First-principles data

With MS0, we obtain for β-LiPb [Pm-3m] a density of states within about 0.4 eV of the Fermi level of 0.317 states/eV per atom.

Calculations on Ru7Ir3 [P-6m2] with HSE06 yield a density of states within about 0.4 eV of the Fermi level of 0.683 states/eV per atom, a shear modulus (Hill average) of 198.8 GPa, a Young's modulus (Hill average) of 507.2 GPa, an elastic constant C11 of 682.5 GPa, an elastic constant C12 of 219.9 GPa and an elastic constant C13 of 212.9 GPa.

Calculations on Sb substituting for W (11-fold site) in WAl4 [Cm] (1 in 6) with r2SCAN yield a density of states within about 0.4 eV of the Fermi level of 0.272 states/eV per atom.

Calculations on Zn replacing Ga (Zn$_{\mathrm{Ga}}$) in TiPt$_2$Ga [Pmmn, No. 59] (1 in 8) with r2SCAN yield a density of states within about 0.4 eV of the Fermi level of 0.522 states/eV per atom.

Calculations on Ti$_2$MnPt$_2$CuAl$_2$ [P-4m2, No. 115] with HISS yield a density of states within about 0.4 eV of the Fermi level of 0.127 states/eV per atom.

Calculations on TaNbS$_4$ [Pm, No. 6] with r2SCAN+rVV10 (remark: doubtful: the cells may differ in a second way, such as a distortion that only some of them made, so their differences needn't come from the stated change) yield a density of states within about 0.4 eV of the Fermi level of 0.612 states/eV per atom.

Calculations on Au replacing Pt (Au$_{\mathrm{Pt}}$) in HfRhPtZn [I-4m2, No. 119] (1 in 8) with r2SCAN yield a density of states within about 0.4 eV of the Fermi level of 0.304 states/eV per atom.

Calculations on a neutral vacancy on the Ti sublattice (V$_{\mathrm{Ti}}$) (site 4 of 4) in Ti$_3$Te$_5$ [P-1, No. 2] (32-atom cell) with PBEsol yield a density of states within about 0.4 eV of the Fermi level of 0.638 states/eV per atom.

With LDA, we obtain for N replacing C (N$_{\mathrm{C}}$) in YPt$_2$B$_2$C [I4/mmm, No. 139] (20% N) a density of states within about 0.4 eV of the Fermi level of 0.309 states/eV per atom.

Calculations on NbAgIn$_2$ [P4/mmm, No. 123] with MS-B86bl yield a density of states within about 0.4 eV of the Fermi level of 0.344 states/eV per atom.

With v2-sregTM, we obtain for LaBiRu$_2$O$_6$ [R3, No. 146] a density of states within about 0.4 eV of the Fermi level of 0.751 states/eV per atom.

Calculations on a neutral N interstitial (N$_{\mathrm{i}}$) in Hf$_2$Pd [Fd-3m, No. 227] (24-atom cell) with SOGGA yield a density of states within about 0.4 eV of the Fermi level of 0.965 states/eV per atom.

Calculations on Te replacing Se (Te$_{\mathrm{Se}}$) in Sc$_2$Se [P-3m1, No. 164] (1 in 9) with r2SCAN+SOC yield a density of states within about 0.4 eV of the Fermi level of 1.078 states/eV per atom.

With PBEsol, we obtain for RhZn$_{15}$ [P312, No. 149] a density of states within about 0.4 eV of the Fermi level of 0.238 states/eV per atom.

With HISS, we obtain for Pd replacing Cu (Pd$_{\mathrm{Cu}}$) in NbIrCu$_4$ [F-43m, No. 216] (1 in 16) a density of states within about 0.4 eV of the Fermi level of 0.271 states/eV per atom.

With HSE06, we obtain for HfNb$_5$C$_4$ [P-1, No. 2] a density of states within about 0.4 eV of the Fermi level of 0.312 states/eV per atom.

Calculations on a neutral Pt vacancy (site 2 of 7) in Co3Pt13 [Amm2] (32-atom cell) with TM yield a density of states within about 0.4 eV of the Fermi level of 1.161 states/eV per atom, a spin polarisation near the Fermi level of -25.13 %, a net spin moment of the cell of 19.61 μB and a largest spin moment on one atom of 2.209 μB.

With HSE06, we obtain for Ti replacing Ru (Ti$_{\mathrm{Ru}}$) in Ru$_2$Al$_3$ [I4/mmm, No. 139] (1 in 10) a density of states within about 0.4 eV of the Fermi level of 0.190 states/eV per atom.

Calculations on AgCu2Zn3 [P4/mmm] with LDA yield a density of states within about 0.4 eV of the Fermi level of 0.230 states/eV per atom.

Calculations on a neutral vacancy on the Pd sublattice (V$_{\mathrm{Pd}}$) (site 3 of 4) in Zr$_3$Pd$_4$Sb$_4$ [P1, No. 1] (33-atom cell) with r2SCAN yield a density of states within about 0.4 eV of the Fermi level of 0.328 states/eV per atom.

Calculations on a neutral N vacancy (site 3 of 3) in TaW4N5 [P-6m2] (40-atom cell) with vdW-DF-cx yield a density of states within about 0.4 eV of the Fermi level of 0.404 states/eV per atom.

Calculations on Sc$_4$AsBi$_3$ [Cmmm, No. 65] with v2-sregTM yield a density of states within about 0.4 eV of the Fermi level of 0.235 states/eV per atom.

With HSE06, we obtain for a neutral vacancy on the Ag sublattice (V$_{\mathrm{Ag}}$) (12-fold site) in Ag$_6$Sn$_5$ [C2/m, No. 12] (33-atom cell) a density of states within about 0.4 eV of the Fermi level of 0.314 states/eV per atom.

With r2SCAN, we obtain for Zr$_6$NiGe$_2$ [P-62m, No. 189] a density of states within about 0.4 eV of the Fermi level of 1.015 states/eV per atom.

Calculations on Hf3Ru2Ga [P4/mmm] with r2SCAN+SOC yield a density of states within about 0.4 eV of the Fermi level of 0.582 states/eV per atom.

With r2SCAN, we obtain for a neutral vacancy on the Ga sublattice (V$_{\mathrm{Ga}}$) in Ba$_8$ZnGa$_2$ [P-1, No. 2] (33-atom cell) a density of states within about 0.4 eV of the Fermi level of 1.016 states/eV per atom.

With vdW-DF2, we obtain for Ba$_2$FeBiO$_6$ [I4/mmm, No. 139] (remark: not the ground state) a density of states within about 0.4 eV of the Fermi level of 0.308 states/eV per atom, a spin polarisation near the Fermi level of -80.96 % and a largest spin moment on one atom of 2.424 μB.

Calculations on substitutional Li (Li$_{\mathrm{Fe}}$) in Fe [Fm-3m, No. 225] (1 in 27) with r2SCAN yield a density of states within about 0.4 eV of the Fermi level of 0.721 states/eV per atom, a spin polarisation near the Fermi level of -69.28 % and a largest spin moment on one atom of 2.780 μB.

With WC, we obtain for MoN [P6$_3$/mmc, No. 194] a density of states within about 0.4 eV of the Fermi level of 0.418 states/eV per atom.

With PBEsol, we obtain for TiTaIr2Co4 [Pmm2] a density of states within about 0.4 eV of the Fermi level of 1.029 states/eV per atom.

Calculations on Mg replacing Pt (Mg$_{\mathrm{Pt}}$) in L12 Fe$_3$Pt [Pm-3m, No. 221] (1 in 8) with PBEsol yield a density of states within about 0.4 eV of the Fermi level of 1.226 states/eV per atom, a spin polarisation near the Fermi level of -26.69 %, a net spin moment of the cell of 63.31 μB and a largest spin moment on one atom of 2.620 μB.

Calculations on a neutral vacancy on the Zr sublattice (V$_{\mathrm{Zr}}$) (3-fold site) in Zr$_4$AlN$_2$ [Cmcm, No. 63] (28-atom cell) with HSE06 yield a density of states within about 0.4 eV of the Fermi level of 0.297 states/eV per atom.